At the the study of doping limits (r2SCAN, against HSE06's band edges) level, TiSn2O6 (P42/mnm) shows an E_pin(p-type) − E_VBM of 1.03 eV and an n-type pinning energy below the CBM of -0.54 eV.
According to a learned potential, on a structure that the potential relaxed and DFT didn't, Cu2VO4 (I41/amd) has a mean atomic volume of the structure optimised with a machine-learned potential and not with DFT of 10.79 Å³ per atom, an energy of formation ΔEf from a machine-learned interatomic potential at the geometry optimized with that potential rather than DFT of -1.505 eV/atom and an energy relative to competing phases from a machine-learning potential, on a geometry optimized with the potential but not with DFT of 23 meV atom⁻¹.
According to BEEF-vdW against the same mixture relaxed again, AuInO2 (R-3m) (compare: mixture) has a BEEF-vdW decomposition energy ΔEd (compound minus competing-phase mixture) of -2 meV atom⁻¹.
According to r2SCAN meta-GGA, MgIn2N2 (R-3m) has a minimum site-exchange energy of two unlike atoms of 1.05 eV.
At the r2SCAN meta-GGA level, Zn2Sn5Te8 (R-3m) shows a mass density of 6.06 g/cm^3, a signed distance to the hull of all other phases (positive above) of 48 meV atom⁻¹, an atomisation energy per atom of 2.78 eV/atom and a DOS(EF) of 0.43 per eV per atom.
According to r2SCAN meta-GGA, KCa2Ni2Ru4Si2P4 (I4/mmm) has a ΔHf of -0.83 eV/atom.
According to HSE06 hybrid DFT, calcium hexafluorosilicate (P63/m) has a calculated direct band gap of 9.92 eV.
At the r2SCAN meta-GGA level, Li2MgHfZrN4 (R3m) shows a mean atomic volume of 10.6 Å³ per atom.
At the r2SCAN+U level, UGe7V8O32 (Fmm2) shows a ΔHf of -2.29 eV/atom.
At the r2SCAN meta-GGA level, LiAl2SbO6(01-15) (R3) (remark: may be polar) shows a surface energy σ of 1.86 J m-2.
According to r2SCAN meta-GGA, Y3Zn (Pnma) has a maximum local magnetic moment of 0.13 μ_B, a saturation magnetic polarisation Js of 0.10 T, an absolute value of the spin polarization at EF of 62 % and an energetic preference for ferromagnetism over the lowest-lying alternative ordering of 19 meV per magnetic atom.
According to HSEsol, Cd2Fe(BF4)2F6 (P-1) has a mean atomic volume of 13.6 Å³ per atom.